Computed values

A neutral missing S atom (v_S) (site 2 of 5) in Ga8 S5 Se3 (P1) (32 atoms per supercell, pure elements as reference) was studied in PBEsol+D3 (remark: doubtful: it includes the strain energy of another functional's geometry), where its energy of formation equals 3.37 eV.